Simulation summary

formula, symmetry, case, theory, remark, result
HfZrO4, Pc, "Sc on Hf's site, polar orthorhombic phase, Hf and Zr in alternate (001) planes, charge +1, spin 1, about C1 symmetry, nucleus: Sc with 7 O at 2.08 to 2.25 Å, part of the defect, 2.15 Å from the atom with the most spin", r²SCAN on HSE06 geometries, "transition-metal guests' couplings missed their lab check; a lower, rearranged state exists", isotropic ⁴⁵Sc hyperfine coupling a -13.8 MHz; axial ⁴⁵Sc hyperfine coupling b (A∥ = a + 2b) 0.38 MHz
zinc oxide, -, "Pd substituting for Zn, most favourable atomic arrangement for each defect charge", HSE06 hybrid DFT, not checked against measurements, transition level above the valence band top at a hydrostatic volume change of -1.5% (+1/0) 1.155 eV; transition level above the valence band top at a hydrostatic volume change of +1.5% (+1/0) 1.196 eV; transition level above the valence band top at -2% biaxial strain in the (001) plane (+1/0) 1.185 eV; transition level above the valence band top at +2% biaxial strain in the (001) plane (+1/0) 1.174 eV; transition level above the valence band top at -1% strain under uniaxial stress along [100] in the most favourable orientation (+1/0) 1.142 eV; transition level above the valence band top at +1% strain under uniaxial stress along [100] in the most favourable orientation (+1/0) 1.128 eV
gallium phosphide, -, "pair made of interstitial H and the Ga vacancy, charge -1, spin 1/2, about Cs symmetry, nucleus: P with 3 Ga at 2.35 to 2.36 Å, with the most spin", HSE06 hybrid DFT, the isotropic part lacks core polarization, isotropic ³¹P hyperfine coupling a 393 MHz; axial ³¹P hyperfine coupling b (A∥ = a + 2b) 208 MHz
α-quartz SiO2(10-10) with 7.6 vicinal silanols per nm², -, "etch step (*O)Si(OH)3 + H2O(g) + H2O(g) → *OH + H2O(g) + Si(OH)4(g) (H2O breaking the last Si-O back bond, with a second H2O as the proton's relay; once the site has reacted with 2 H2O), 1.31 nm² cell", HSE06-D3(BJ)//r²SCAN+rVV10 with a ωB97M-V cluster correction, not checked against measurements; a better way to the gas may need less; other bonds change too, desorption energy of both gaseous products 1.74 eV
antipolar orthorhombic (Pbca) ZrO2 with Ca on 6.25% of the cation sites and compensating vacancies on 3.12% of the O sites, -, "clamped to the polar phase's (001) plane at 0% biaxial strain, in its own lowest orientation, one quasi-random Zr30Ca2O62 cell", r²SCAN+rVV10, -, volume per cation site 34.04 Å³; mean in-plane stress (positive if tensile) -0.1 GPa
indium phosphide, -, "pair made of O substituting for P and O substituting for P, charge 0, C2v symmetry, atom: one of the defect's two O, with 3 In as neighbours", r2SCAN meta-GGA, -, "on-site force constant (stiffest axis, with all other atoms held) 8.66 eV/Å²; on-site force constant (middle axis, with all other atoms held) 7.33 eV/Å²; on-site force constant (softest axis, with all other atoms held) 1.94 eV/Å²"
Ag substituting for Ir at the Σ3 (112)[1-10] symmetric tilt grain boundary in CsCl-type IrAl, -, "substituting on the most open Ir site, one solute atom per 0.88 nm²", r2SCAN meta-GGA, not checked against measurements, segregation energy from a substitutional site in bulk IrAl (negative if bound) 0.02 eV
bare Mo(110), -, "band of the antisymmetric C-H stretch of CH3 bonded to Al (2 modes per cell) at the reacting site after the step AlHMe2 → AlMe2* + H*, 1.1 nm² cell", r²SCAN+rVV10, not checked against measurements; the product may have lower forms, "infrared intensity (per cell, field normal to the surface) 1.1 km/mol"